Relaxed structures from a DFT study of SiMe3Cl adsorbed on fluorinated bixbyite In2O3(111), with 10.1 F per nm²

They can include metastable forms and reference structures, such as a clean host or a free molecule. Learned potentials proposed many of the starting structures, and made any amorphous part.

A slab (C3ClF18H9In48O63Si), relaxed in r2SCAN+rVV10 with the first 40 atoms held:
143
Lattice="14.3236 0 0 -7.1618 12.4046 0 0 0 30" pbc="T T F"
O -0.072 6.263 5
O 1.769 9.211 5
O -1.705 9.331 5
O 3.417 6.011 5.369
O -3.668 6.436 5.37
O 0.243 12.359 5.369
O 10.505 0.03 5.508
O 8.788 2.981 5.468
O 1.933 3.287 5.507
O 5.347 3.3 5.468
O 7.343 6.12 5.468
O 9.039 9.083 5.508
In -0.003 8.268 5.784
In 6.966 1.944 5.857
In 9.152 5.06 5.857
In 5.36 5.396 5.857
In -1.804 5.543 5.966
In 3.259 8.071 5.965
In -1.462 11.191 5.966
In 10.611 2.016 6.104
In 3.6 2.203 6.105
In 1.517 5.307 6.093
In 7.268 8.181 6.105
In -3.327 8.433 6.094
In 1.802 11.065 6.093
In 0.326 2.225 6.333
In -5.4 11.005 6.333
In 5.066 11.575 6.333
O 1.904 0.682 6.372
O 12.775 1.308 6.37
O 6.798 10.41 6.373
O 5.116 0.781 6.595
O 11.085 4.04 6.595
O 5.277 7.579 6.595
O -0.346 4.232 6.854
O 3.665 9.989 6.854
O -3.326 10.585 6.854
O 1.596 7.308 7.069
O -1.633 7.364 7.07
O 0.03 10.133 7.069
O 7.235 2.199 7.922
O 5.429 5.046 7.94
O 8.798 5.145 7.923
O 10.553 1.811 8.211
O 3.442 2.379 8.22
O 7.461 8.175 8.233
O 1.979 11.606 8.349
O 1.916 4.908 8.379
O -3.926 8.289 8.353
O 0.309 2.001 8.498
O -5.611 11.137 8.48
O 5.309 11.677 8.467
In 2.053 0.837 8.837
In 5.354 1.292 8.759
In 12.582 1.349 8.781
In 10.512 4.034 8.759
In 5.61 7.085 8.804
In 6.863 10.194 8.828
In 7.152 4.071 8.957
In 0.012 4.186 8.988
In -3.592 10.295 8.98
In 3.557 10.323 8.975
In 8.734 1.149 9.093
In 8.932 6.942 9.131
In 1.773 6.984 9.119
In -2.065 7.393 9.12
In 0.249 10.476 9.141
In 3.786 4.286 9.162
O 5.18 9.048 9.516
O -3.237 12.333 9.495
O -1.943 3.402 9.553
O -0.278 6.331 9.597
O -1.598 9.481 9.567
O 6.856 0.098 9.66
O 1.814 9.046 9.734
O 10.796 5.92 9.766
O 3.806 6.472 9.755
O 5.485 3.093 9.94
O 8.915 3.227 9.941
O 7.091 5.901 9.957
O 1.768 0.819 10.935
O 12.749 0.931 10.882
O 7.174 10.455 10.953
O 0.166 4.044 11.136
O -3.839 10.191 11.146
O 3.718 10.771 11.051
O 9.088 0.815 11.156
O 8.832 7.55 11.178
O 3.338 4.158 11.256
F 1.707 6.434 11.319
O -2.018 7.477 11.508
O 0.147 10.555 11.542
F 5.83 7.416 11.602
In -1.593 2.95 11.681
In -1.748 9.508 11.736
In -3.657 12.295 11.708
In 0.088 0.02 11.827
In -0.358 6.18 11.789
In 5.33 9.492 11.755
In 7.148 0.207 11.857
In 3.777 6.374 11.939
In 1.989 9.559 11.923
O 5.232 1.021 11.99
F 7.078 3.584 12.031
In 7.429 5.953 12.037
In 10.537 6.468 11.952
In 10.908 0.178 12.077
In 9.136 2.901 12.058
In 4.976 3.07 12.06
In 8.763 9.383 12.175
F -2.149 4.964 12.348
O 9.273 4.949 12.412
In 1.693 3.723 12.533
O 3.596 8.388 12.46
O 11.037 2.209 12.632
F 5.406 5.2 12.648
F 0.309 8.154 12.55
F 0.042 2.026 12.918
F -2.217 11.029 13.039
F -5.441 11.455 13
F 5.542 11.667 12.979
F 2.95 2.178 13.055
F -4.029 8.281 13.238
F 6.925 9.293 13.208
F 2.38 11.287 13.22
F 7.933 1.54 13.318
F 0.301 5.096 13.471
F 2.868 5.258 13.525
F 7.605 6.765 13.834
Cl 5.233 2.818 14.717
H 8.225 4.643 14.717
H 5.787 6.403 14.992
H 8.337 3.113 15.636
C 7.991 4.149 15.662
H 4.281 5.739 15.69
C 5.357 5.858 15.833
Si 6.185 4.221 16.051
H 8.549 4.68 16.439
H 5.52 6.458 16.733
C 5.795 3.445 17.694
H 6.195 2.433 17.765
H 4.719 3.403 17.868
H 6.242 4.043 18.492

A slab (C3ClF18H9In48O63Si), relaxed in r2SCAN+rVV10 with the first 40 atoms held:
143
Lattice="14.3236 0 0 -7.1618 12.4046 0 0 0 30" pbc="T T F"
O -0.072 6.263 5
O 1.769 9.211 5
O -1.705 9.331 5
O 3.417 6.011 5.369
O -3.668 6.436 5.37
O 0.243 12.359 5.369
O 10.505 0.03 5.508
O 8.788 2.981 5.468
O 1.933 3.287 5.507
O 5.347 3.3 5.468
O 7.343 6.12 5.468
O 9.039 9.083 5.508
In -0.003 8.268 5.784
In 6.966 1.944 5.857
In 9.152 5.06 5.857
In 5.36 5.396 5.857
In -1.804 5.543 5.966
In 3.259 8.071 5.965
In -1.462 11.191 5.966
In 10.611 2.016 6.104
In 3.6 2.203 6.105
In 1.517 5.307 6.093
In 7.268 8.181 6.105
In -3.327 8.433 6.094
In 1.802 11.065 6.093
In 0.326 2.225 6.333
In -5.4 11.005 6.333
In 5.066 11.575 6.333
O 1.904 0.682 6.372
O 12.775 1.308 6.37
O 6.798 10.41 6.373
O 5.116 0.781 6.595
O 11.085 4.04 6.595
O 5.277 7.579 6.595
O -0.346 4.232 6.854
O 3.665 9.989 6.854
O -3.326 10.585 6.854
O 1.596 7.308 7.069
O -1.633 7.364 7.07
O 0.03 10.133 7.069
O 7.235 2.199 7.922
O 5.428 5.046 7.94
O 8.798 5.145 7.923
O 10.554 1.811 8.211
O 3.442 2.379 8.221
O 7.461 8.174 8.233
O 1.98 11.606 8.348
O 1.916 4.908 8.379
O -3.926 8.289 8.354
O 0.309 2.001 8.498
O -5.611 11.137 8.481
O 5.309 11.677 8.468
In 2.053 0.837 8.837
In 5.355 1.292 8.759
In 12.582 1.349 8.782
In 10.512 4.033 8.76
In 5.609 7.084 8.805
In 6.864 10.194 8.828
In 7.152 4.071 8.957
In 0.012 4.186 8.989
In -3.591 10.295 8.98
In 3.557 10.322 8.975
In 8.735 1.148 9.093
In 8.932 6.942 9.132
In 1.773 6.984 9.12
In -2.065 7.392 9.12
In 0.25 10.476 9.141
In 3.786 4.286 9.162
O 5.181 9.048 9.517
O -3.237 12.332 9.494
O -1.942 3.402 9.553
O -0.278 6.33 9.597
O -1.597 9.48 9.567
O 6.856 0.098 9.659
O 1.815 9.046 9.734
O 10.796 5.921 9.766
O 3.806 6.472 9.756
O 5.485 3.094 9.94
O 8.915 3.226 9.941
O 7.09 5.901 9.958
O 1.769 0.818 10.935
O 12.749 0.931 10.883
O 7.174 10.455 10.954
O 0.166 4.044 11.137
O -3.837 10.19 11.146
O 3.719 10.77 11.052
O 9.089 0.814 11.155
O 8.829 7.549 11.181
O 3.338 4.158 11.257
F 1.707 6.436 11.321
O -2.019 7.477 11.508
O 0.15 10.555 11.541
F 5.828 7.413 11.603
In -1.592 2.95 11.681
In -1.744 9.507 11.736
In -3.657 12.293 11.707
In 0.088 0.02 11.828
In -0.358 6.18 11.79
In 5.331 9.491 11.756
In 7.148 0.206 11.855
In 3.777 6.373 11.94
In 1.99 9.558 11.923
O 5.231 1.02 11.986
F 7.078 3.581 12.033
In 7.426 5.952 12.04
In 10.537 6.467 11.951
In 10.908 0.177 12.078
In 9.137 2.901 12.058
In 4.975 3.069 12.06
In 8.765 9.384 12.174
F -2.149 4.963 12.349
O 9.273 4.949 12.408
In 1.693 3.725 12.535
F 0.306 8.156 12.55
O 3.596 8.387 12.461
O 11.037 2.208 12.633
F 5.403 5.196 12.651
F 0.042 2.026 12.918
F -2.214 11.029 13.038
F -5.44 11.454 13.001
F 5.544 11.664 12.98
F 2.951 2.181 13.056
F -4.033 8.279 13.24
F 6.929 9.285 13.206
F 2.382 11.286 13.22
F 7.934 1.534 13.317
F 0.301 5.098 13.473
F 2.869 5.258 13.527
F 7.587 6.741 13.847
Cl 5.235 2.793 14.717
H 8.256 4.613 14.685
H 5.802 6.324 15.061
H 8.383 3.028 15.507
C 8.05 4.064 15.605
H 4.351 5.67 15.873
C 5.436 5.776 15.93
Si 6.26 4.129 16.063
H 8.639 4.541 16.394
H 5.678 6.368 16.817
H 6.332 2.276 17.703
C 5.933 3.292 17.689
H 4.865 3.244 17.907
H 6.415 3.856 18.492

A slab (C3ClF18H9In48O63Si), relaxed in r2SCAN+rVV10 with the first 40 atoms held:
143
Lattice="14.3236 0 0 -7.1618 12.4046 0 0 0 30" pbc="T T F"
O -0.072 6.263 5
O 1.769 9.211 5
O -1.705 9.331 5
O 3.417 6.011 5.369
O -3.668 6.436 5.37
O 0.243 12.359 5.369
O 10.505 0.03 5.508
O 8.788 2.981 5.468
O 1.933 3.287 5.507
O 5.347 3.3 5.468
O 7.343 6.12 5.468
O 9.039 9.083 5.508
In -0.003 8.268 5.784
In 6.966 1.944 5.857
In 9.152 5.06 5.857
In 5.36 5.396 5.857
In -1.804 5.543 5.966
In 3.259 8.071 5.965
In -1.462 11.191 5.966
In 10.611 2.016 6.104
In 3.6 2.203 6.105
In 1.517 5.307 6.093
In 7.268 8.181 6.105
In -3.327 8.433 6.094
In 1.802 11.065 6.093
In 0.326 2.225 6.333
In -5.4 11.005 6.333
In 5.066 11.575 6.333
O 1.904 0.682 6.372
O 12.775 1.308 6.37
O 6.798 10.41 6.373
O 5.116 0.781 6.595
O 11.085 4.04 6.595
O 5.277 7.579 6.595
O -0.346 4.232 6.854
O 3.665 9.989 6.854
O -3.326 10.585 6.854
O 1.596 7.308 7.069
O -1.633 7.364 7.07
O 0.03 10.133 7.069
O 7.235 2.201 7.923
O 5.43 5.047 7.941
O 8.794 5.145 7.924
O 10.556 1.808 8.209
O 3.438 2.375 8.218
O 7.464 8.176 8.234
O 1.979 11.606 8.348
O 1.913 4.909 8.374
O -3.929 8.287 8.357
O 0.311 2 8.502
O -5.608 11.144 8.486
O 5.311 11.677 8.467
In 5.354 1.293 8.754
In 12.583 1.349 8.781
In 10.51 4.034 8.757
In 5.615 7.085 8.807
In 6.866 10.195 8.829
In 2.055 0.841 8.852
In 7.149 4.07 8.97
In 0.01 4.188 8.986
In -3.588 10.291 8.979
In 3.56 10.323 8.974
In 8.735 1.149 9.091
In 8.928 6.938 9.141
In 1.766 6.987 9.116
In -2.07 7.389 9.12
In 0.252 10.478 9.14
In 3.783 4.283 9.153
O -1.944 3.402 9.55
O 5.185 9.05 9.518
O -3.233 12.329 9.497
O -0.281 6.33 9.594
O -1.592 9.476 9.567
O 6.852 0.101 9.66
O 3.802 6.477 9.743
O 1.819 9.05 9.733
O 10.793 5.917 9.769
O 5.473 3.087 9.937
O 8.919 3.223 9.937
O 7.091 5.901 9.967
O 12.765 0.934 10.884
O 1.799 0.85 10.967
O 7.185 10.464 10.954
O 3.727 10.776 11.049
O 0.157 4.051 11.134
O -3.828 10.18 11.145
O 9.091 0.811 11.152
O 3.313 4.145 11.233
O 8.825 7.543 11.192
F 1.699 6.457 11.315
O -2.025 7.47 11.506
O 0.158 10.562 11.536
F 5.834 7.427 11.597
In -1.596 2.952 11.678
In -1.723 9.494 11.737
In -3.636 12.272 11.704
In 0.104 0.027 11.829
In 7.146 0.214 11.85
In -0.362 6.179 11.789
In 5.34 9.499 11.759
In 3.775 6.395 11.909
In 1.996 9.57 11.919
O 5.226 1.026 12.014
F 7.072 3.577 11.985
In 10.533 6.46 11.959
In 10.913 0.18 12.077
In 9.132 2.901 12.056
In 4.954 3.074 12.066
In 7.421 5.942 12.062
In 8.773 9.382 12.174
O 9.271 4.943 12.413
F -2.149 4.962 12.358
In 1.686 3.719 12.521
F 0.287 8.168 12.546
O 3.598 8.399 12.462
O 11.037 2.208 12.627
F 5.381 5.2 12.59
F 0.059 2.036 12.919
F -2.2 11.017 13.034
F -5.426 11.454 13
F 5.555 11.666 12.976
F 3.011 2.288 13.168
F -4.035 8.272 13.247
F 6.94 9.28 13.206
F 2.393 11.288 13.222
F 7.928 1.54 13.306
F 0.306 5.099 13.473
F 2.861 5.287 13.489
F 7.529 6.691 13.885
Cl 5.611 3.028 14.695
H 4.191 6.424 15.062
H 5.951 6.276 15.263
H 2.372 4.198 15.575
C 4.982 6.086 15.731
Si 4.752 4.315 16.196
H 2.879 2.708 16.405
C 2.982 3.794 16.384
H 4.926 6.687 16.645
H 2.586 4.191 17.323
H 6.834 4.085 17.496
C 5.784 3.84 17.665
H 5.71 2.775 17.887
H 5.447 4.396 18.544

A slab (C3ClF18H9In48O63Si), relaxed in r2SCAN+rVV10 with the first 40 atoms held:
143
Lattice="14.3236 0 0 -7.1618 12.4046 0 0 0 30" pbc="T T F"
O -0.072 6.263 5
O 1.769 9.211 5
O -1.705 9.331 5
O 3.417 6.011 5.369
O -3.668 6.436 5.37
O 0.243 12.359 5.369
O 10.505 0.03 5.508
O 8.788 2.981 5.468
O 1.933 3.287 5.507
O 5.347 3.3 5.468
O 7.343 6.12 5.468
O 9.039 9.083 5.508
In -0.003 8.268 5.784
In 6.966 1.944 5.857
In 9.152 5.06 5.857
In 5.36 5.396 5.857
In -1.804 5.543 5.966
In 3.259 8.071 5.965
In -1.462 11.191 5.966
In 10.611 2.016 6.104
In 3.6 2.203 6.105
In 1.517 5.307 6.093
In 7.268 8.181 6.105
In -3.327 8.433 6.094
In 1.802 11.065 6.093
In 0.326 2.225 6.333
In -5.4 11.005 6.333
In 5.066 11.575 6.333
O 1.904 0.682 6.372
O 12.775 1.308 6.37
O 6.798 10.41 6.373
O 5.116 0.781 6.595
O 11.085 4.04 6.595
O 5.277 7.579 6.595
O -0.346 4.232 6.854
O 3.665 9.989 6.854
O -3.326 10.585 6.854
O 1.596 7.308 7.069
O -1.633 7.364 7.07
O 0.03 10.133 7.069
O 7.246 2.188 7.92
O 5.436 5.049 7.931
O 8.793 5.141 7.922
O 10.556 1.807 8.213
O 3.437 2.371 8.216
O 7.464 8.172 8.235
O 1.907 4.913 8.354
O -3.927 8.284 8.355
O 1.971 11.606 8.352
O 0.316 1.995 8.505
O -5.603 11.146 8.49
O 5.309 11.678 8.466
In 5.362 1.281 8.738
In 12.586 1.348 8.785
In 10.512 4.025 8.761
In 5.617 7.084 8.805
In 6.867 10.199 8.82
In 2.059 0.842 8.863
In 7.159 4.069 8.947
In 0.013 4.185 8.986
In -3.571 10.283 8.985
In 3.557 10.323 8.971
In 8.738 1.143 9.104
In 3.775 4.298 9.116
In 8.927 6.931 9.137
In 1.761 6.992 9.118
In -2.068 7.397 9.129
In 0.236 10.475 9.151
O 5.191 9.05 9.523
O -3.225 12.327 9.497
O -1.941 3.396 9.553
O -0.285 6.32 9.579
O -1.588 9.477 9.617
O 6.852 0.1 9.679
O 3.805 6.484 9.732
O 1.818 9.063 9.726
O 10.786 5.909 9.76
O 5.48 3.091 9.888
O 8.911 3.219 9.944
O 7.074 5.882 9.976
O 12.784 0.935 10.89
O 7.179 10.476 10.944
O 1.83 0.866 10.994
O 3.734 10.791 11.04
O 0.164 4.036 11.137
O -3.834 10.163 11.137
O 9.091 0.812 11.172
O 3.296 4.151 11.188
O 8.807 7.522 11.18
F 1.711 6.349 11.268
O -2.039 7.447 11.482
F 5.808 7.382 11.625
O 0.138 10.574 11.603
In -1.58 2.947 11.685
In 5.333 9.491 11.748
In -3.616 12.249 11.691
In 0.121 0.035 11.841
In -0.368 6.163 11.77
In -1.722 9.458 11.842
In 7.141 0.223 11.874
In 3.774 6.392 11.914
In 10.523 6.442 11.945
In 2.005 9.599 11.908
O 5.225 1.056 12.034
In 4.932 3.078 11.95
F 7.041 3.533 12.046
In 10.927 0.182 12.088
In 9.13 2.888 12.065
In 7.402 5.924 12.074
In 8.747 9.383 12.118
F 0.383 8.13 12.346
F -2.162 4.946 12.351
O 9.253 4.928 12.409
O 3.595 8.405 12.434
In 1.704 3.76 12.541
O 11.047 2.209 12.629
F 5.349 5.122 12.656
F 0.103 2.042 12.932
F -2.266 11.088 13.015
F -5.439 11.439 13.002
F 5.57 11.671 12.979
F -4.09 8.285 13.21
F 6.928 9.26 13.18
F 2.432 11.292 13.236
F 7.93 1.536 13.341
F 3.159 2.468 13.257
F 0.279 5.102 13.471
F 2.838 5.338 13.485
F 7.55 6.682 13.889
Cl -1.349 8.473 14.573
H -2.997 5.773 14.904
H 9.721 6.569 14.905
H -4.497 9.669 15.217
C -3.686 6.403 15.476
Si -2.868 7.986 16.003
C -3.992 9.449 16.156
H 10.366 5.827 16.366
H -3.439 10.336 16.47
H -4.758 9.24 16.908
H -1.142 6.92 17.412
C -1.86 7.732 17.543
H -1.308 8.632 17.815
H -2.517 7.469 18.375

A slab (C3ClF18H9In48O63Si), relaxed in r2SCAN+rVV10 with the first 40 atoms held:
143
Lattice="14.3236 0 0 -7.1618 12.4046 0 0 0 30" pbc="T T F"
O -0.072 6.263 5
O 1.769 9.211 5
O -1.705 9.331 5
O 3.417 6.011 5.369
O -3.668 6.436 5.37
O 0.243 12.359 5.369
O 10.505 0.03 5.508
O 8.788 2.981 5.468
O 1.933 3.287 5.507
O 5.347 3.3 5.468
O 7.343 6.12 5.468
O 9.039 9.083 5.508
In -0.003 8.268 5.784
In 6.966 1.944 5.857
In 9.152 5.06 5.857
In 5.36 5.396 5.857
In -1.804 5.543 5.966
In 3.259 8.071 5.965
In -1.462 11.191 5.966
In 10.611 2.016 6.104
In 3.6 2.203 6.105
In 1.517 5.307 6.093
In 7.268 8.181 6.105
In -3.327 8.433 6.094
In 1.802 11.065 6.093
In 0.326 2.225 6.333
In -5.4 11.005 6.333
In 5.066 11.575 6.333
O 1.904 0.682 6.372
O 12.775 1.308 6.37
O 6.798 10.41 6.373
O 5.116 0.781 6.595
O 11.085 4.04 6.595
O 5.277 7.579 6.595
O -0.346 4.232 6.854
O 3.665 9.989 6.854
O -3.326 10.585 6.854
O 1.596 7.308 7.069
O -1.633 7.364 7.07
O 0.03 10.133 7.069
O 7.243 2.191 7.929
O 5.434 5.048 7.939
O 8.796 5.139 7.923
O 10.547 1.807 8.216
O 3.441 2.373 8.217
O 7.465 8.172 8.234
O 1.913 4.909 8.368
O -3.929 8.283 8.358
O 1.977 11.618 8.362
O 0.311 1.999 8.501
O -5.607 11.139 8.486
O 5.314 11.679 8.463
In 2.054 0.84 8.845
In 5.356 1.292 8.76
In 12.58 1.348 8.781
In 10.512 4.029 8.756
In 5.615 7.085 8.809
In 6.867 10.195 8.825
In 7.153 4.065 8.965
In 0.015 4.185 8.985
In -3.583 10.286 8.977
In 3.561 10.326 8.969
In 8.732 1.152 9.134
In 3.784 4.284 9.148
In 8.927 6.933 9.137
In 1.767 6.985 9.113
In -2.071 7.384 9.118
In 0.258 10.48 9.142
O -1.94 3.402 9.546
O 5.186 9.054 9.512
O -3.238 12.322 9.487
O -0.282 6.328 9.591
O -1.588 9.471 9.562
O 6.845 0.1 9.684
O 3.802 6.474 9.738
O 1.828 9.045 9.721
O 10.787 5.913 9.771
O 5.478 3.095 9.933
O 8.928 3.233 9.956
O 7.099 5.894 9.964
O 12.76 0.932 10.883
O 1.792 0.849 10.96
O 7.189 10.465 10.952
O 3.728 10.795 11.032
O 0.159 4.056 11.136
O 9.04 0.846 11.228
O 3.289 4.136 11.217
O 8.819 7.542 11.193
O -3.815 10.171 11.152
F 1.694 6.479 11.315
O -2.031 7.463 11.499
O 0.186 10.549 11.509
F 5.836 7.438 11.569
In -1.583 2.948 11.672
In -1.69 9.477 11.729
In -3.651 12.261 11.689
In 0.099 0.03 11.824
In -0.366 6.174 11.785
In 5.341 9.51 11.755
In 7.088 0.181 11.889
In 3.773 6.394 11.903
In 2.01 9.558 11.91
O 5.18 1.029 11.995
In 10.531 6.458 11.954
In 10.896 0.176 12.103
In 9.154 2.923 12.081
In 4.931 3.068 12.051
F 7.076 3.448 12.051
In 7.414 5.97 12.054
In 8.777 9.389 12.165
F -2.162 4.957 12.35
O 9.246 4.964 12.444
O 3.613 8.397 12.447
In 1.687 3.731 12.535
F 5.395 5.173 12.49
F 0.263 8.171 12.544
O 11.055 2.211 12.624
F 0.068 2.036 12.917
F -2.129 11.024 13.006
F -5.421 11.456 12.996
F 5.559 11.656 12.97
F 3.027 2.323 13.196
F 6.952 9.257 13.196
F -4.064 8.249 13.258
F 2.493 11.2 13.251
F 0.299 5.108 13.472
F 2.868 5.298 13.477
Cl 7.943 1.321 13.937
F 7.353 6.606 13.919
F 5.389 3.249 14.263
H 7.961 4.63 15.072
H 5.342 6.229 15.178
H 3.804 5.461 15.645
Si 5.721 3.891 15.772
C 7.553 4.083 15.926
C 4.869 5.524 15.867
H 8.075 3.135 16.045
H 5.5 1.64 16.742
H 3.947 2.486 16.757
H 7.756 4.697 16.809
C 5.021 2.608 16.909
H 4.988 5.927 16.877
H 5.183 2.885 17.954

A slab (C3ClF18H9In48O63Si), relaxed in r2SCAN+rVV10 with the first 40 atoms held:
143
Lattice="14.3236 0 0 -7.1618 12.4046 0 0 0 30" pbc="T T F"
O -0.072 6.263 5
O 1.769 9.211 5
O -1.705 9.331 5
O 3.417 6.011 5.369
O -3.668 6.436 5.37
O 0.243 12.359 5.369
O 10.505 0.03 5.508
O 8.788 2.981 5.468
O 1.933 3.287 5.507
O 5.347 3.3 5.468
O 7.343 6.12 5.468
O 9.039 9.083 5.508
In -0.003 8.268 5.784
In 6.966 1.944 5.857
In 9.152 5.06 5.857
In 5.36 5.396 5.857
In -1.804 5.543 5.966
In 3.259 8.071 5.965
In -1.462 11.191 5.966
In 10.611 2.016 6.104
In 3.6 2.203 6.105
In 1.517 5.307 6.093
In 7.268 8.181 6.105
In -3.327 8.433 6.094
In 1.802 11.065 6.093
In 0.326 2.225 6.333
In -5.4 11.005 6.333
In 5.066 11.575 6.333
O 1.904 0.682 6.372
O 12.775 1.308 6.37
O 6.798 10.41 6.373
O 5.116 0.781 6.595
O 11.085 4.04 6.595
O 5.277 7.579 6.595
O -0.346 4.232 6.854
O 3.665 9.989 6.854
O -3.326 10.585 6.854
O 1.596 7.308 7.069
O -1.633 7.364 7.07
O 0.03 10.133 7.069
O 7.241 2.202 7.92
O 5.431 5.053 7.944
O 8.794 5.149 7.926
O 10.559 1.805 8.208
O 3.432 2.37 8.211
O 7.464 8.172 8.239
O 1.981 11.608 8.349
O 1.907 4.915 8.363
O -3.933 8.284 8.367
O 0.311 1.999 8.505
O -5.606 11.143 8.487
O 5.314 11.677 8.468
In 5.355 1.285 8.739
In 12.583 1.349 8.782
In 10.51 4.035 8.755
In 5.617 7.08 8.819
In 6.868 10.194 8.827
In 2.056 0.842 8.855
In 7.154 4.072 8.977
In 0.012 4.186 8.99
In -3.582 10.289 8.976
In 3.563 10.323 8.973
In 8.737 1.152 9.091
In 3.774 4.282 9.14
In 1.766 6.988 9.116
In -2.07 7.387 9.12
In 0.256 10.481 9.139
In 8.92 6.934 9.158
O -1.946 3.403 9.55
O 5.187 9.05 9.524
O -3.232 12.325 9.494
O -0.28 6.331 9.594
O -1.584 9.474 9.569
O 6.853 0.103 9.658
O 1.822 9.051 9.733
O 10.79 5.918 9.773
O 3.798 6.472 9.755
O 5.471 3.078 9.905
O 8.927 3.221 9.933
O 7.096 5.898 9.989
O 12.764 0.937 10.889
O 1.806 0.845 10.973
O 7.191 10.47 10.955
O 3.729 10.786 11.045
O 0.143 4.055 11.142
O -3.816 10.168 11.143
O 9.087 0.818 11.16
O 3.252 4.07 11.184
O 8.804 7.531 11.224
F 1.695 6.466 11.32
O -2.027 7.465 11.503
O 0.167 10.573 11.533
F 5.84 7.44 11.616
In -1.603 2.957 11.68
In -1.697 9.483 11.74
In -3.634 12.252 11.7
In 0.107 0.033 11.829
In 7.144 0.222 11.849
In -0.365 6.175 11.79
In 5.346 9.512 11.762
In 3.763 6.42 11.92
In 2.001 9.585 11.918
O 5.216 1.001 12.025
In 4.924 3.044 11.995
F 7.073 3.519 11.959
In 10.536 6.455 11.958
In 10.914 0.185 12.079
In 9.123 2.897 12.06
In 7.406 5.937 12.106
In 8.787 9.393 12.163
O 9.266 4.941 12.398
F -2.153 4.963 12.377
F 5.347 5.144 12.399
In 1.685 3.719 12.53
F 0.271 8.182 12.536
O 3.6 8.421 12.464
O 11.033 2.211 12.632
F 0.062 2.034 12.921
F -2.193 10.989 13.047
F -5.415 11.455 13.003
F 5.56 11.654 12.972
F 3.028 2.316 13.219
F 6.965 9.265 13.202
F 2.402 11.297 13.228
F 7.921 1.517 13.338
F -4.048 8.258 13.256
F 0.322 5.114 13.474
F 2.899 5.276 13.471
F 5.513 3.144 14.126
Cl 7.276 6.438 14.427
H 5.39 0.33 15.139
H 3.749 0.961 15.331
C 4.762 0.994 15.738
Si 5.424 2.722 15.732
H 7.803 2.134 15.828
H 3.296 3.936 15.986
H 7.551 3.862 16.134
C 7.164 2.86 16.334
H 4.68 4.981 16.311
C 4.279 3.976 16.459
H 4.731 0.592 16.753
H 7.223 2.68 17.41
H 4.147 3.817 17.532

A slab (C3ClF18H9In48O63Si), relaxed in r2SCAN+rVV10 with the first 40 atoms held:
143
Lattice="14.3236 0 0 -7.1618 12.4046 0 0 0 30" pbc="T T F"
O -0.072 6.263 5
O 1.769 9.211 5
O -1.705 9.331 5
O 3.417 6.011 5.369
O -3.668 6.436 5.37
O 0.243 12.359 5.369
O 10.505 0.03 5.508
O 8.788 2.981 5.468
O 1.933 3.287 5.507
O 5.347 3.3 5.468
O 7.343 6.12 5.468
O 9.039 9.083 5.508
In -0.003 8.268 5.784
In 6.966 1.944 5.857
In 9.152 5.06 5.857
In 5.36 5.396 5.857
In -1.804 5.543 5.966
In 3.259 8.071 5.965
In -1.462 11.191 5.966
In 10.611 2.016 6.104
In 3.6 2.203 6.105
In 1.517 5.307 6.093
In 7.268 8.181 6.105
In -3.327 8.433 6.094
In 1.802 11.065 6.093
In 0.326 2.225 6.333
In -5.4 11.005 6.333
In 5.066 11.575 6.333
O 1.904 0.682 6.372
O 12.775 1.308 6.37
O 6.798 10.41 6.373
O 5.116 0.781 6.595
O 11.085 4.04 6.595
O 5.277 7.579 6.595
O -0.346 4.232 6.854
O 3.665 9.989 6.854
O -3.326 10.585 6.854
O 1.596 7.308 7.069
O -1.633 7.364 7.07
O 0.03 10.133 7.069
O 7.242 2.197 7.918
O 5.441 5.055 7.938
O 8.791 5.151 7.929
O 10.553 1.807 8.21
O 3.438 2.377 8.213
O 7.47 8.162 8.247
O 1.907 4.919 8.352
O -3.941 8.285 8.367
O 1.977 11.606 8.351
O 0.319 1.993 8.501
O -5.606 11.15 8.488
O 5.311 11.67 8.466
In 5.364 1.287 8.732
In 12.585 1.344 8.768
In 10.511 4.039 8.771
In 5.622 7.081 8.813
In 6.871 10.192 8.823
In 2.061 0.846 8.862
In 7.164 4.077 8.957
In 0.015 4.184 8.982
In -3.578 10.288 8.971
In 3.56 10.32 8.975
In 8.738 1.148 9.098
In 3.774 4.3 9.114
In 1.757 6.992 9.115
In -2.092 7.373 9.127
In 0.249 10.48 9.143
In 8.931 6.928 9.196
O -1.935 3.387 9.529
O 5.194 9.045 9.532
O -3.223 12.333 9.491
O -0.291 6.325 9.589
O -1.586 9.465 9.571
O 6.851 0.107 9.674
O 3.799 6.482 9.739
O 1.819 9.054 9.73
O 10.779 5.914 9.784
O 5.477 3.092 9.89
O 8.91 3.212 9.942
O 7.081 5.886 10.007
O 12.788 0.92 10.873
O 7.192 10.472 10.947
O 1.835 0.873 10.992
O 3.731 10.777 11.046
O 0.184 4.031 11.119
O -3.824 10.185 11.12
O 9.094 0.809 11.164
O 3.271 4.147 11.178
F 1.682 6.479 11.307
O 8.813 7.516 11.266
O -2.049 7.462 11.514
O 0.159 10.567 11.538
In -1.57 2.925 11.65
F 5.806 7.38 11.648
In -1.714 9.475 11.742
In -3.61 12.25 11.69
In 0.125 0.032 11.829
In -0.382 6.17 11.774
In 5.333 9.489 11.752
In 7.152 0.215 11.869
In 4.919 3.062 11.941
In 3.759 6.386 11.914
In 1.99 9.569 11.919
O 5.228 1.036 12.05
In 10.921 0.171 12.084
In 9.131 2.882 12.066
F 7.033 3.5 12.063
In 7.399 5.922 12.117
In 10.536 6.472 12.096
In 8.769 9.411 12.146
F -2.158 4.905 12.188
O 9.246 4.921 12.373
O 3.59 8.399 12.446
In 1.694 3.736 12.534
F 0.259 8.174 12.538
O 11.056 2.196 12.62
F 5.315 5.094 12.609
F 0.102 2.04 12.93
F -2.189 11.022 13.015
F -5.42 11.464 13
F 5.572 11.671 12.974
F 6.928 9.267 13.182
F 2.403 11.28 13.225
F 7.95 1.506 13.346
F 3.161 2.455 13.25
F -4.046 8.421 13.254
F 0.246 5.082 13.459
F 2.805 5.33 13.474
F -2.989 6.21 14.251
Cl 7.399 6.527 14.42
H 10.492 3.326 14.791
H 9.059 4.343 15.109
C 10.035 4.034 15.489
H -1.067 4.266 15.56
Si 11.133 5.499 15.744
C -1.478 5.009 16.245
H -0.797 5.862 16.255
H 9.88 3.51 16.436
H 9.454 7.167 16.376
C -3.921 6.829 16.795
H -3.249 7.687 16.863
H -1.486 4.575 17.248
H 10.217 6.467 17.809
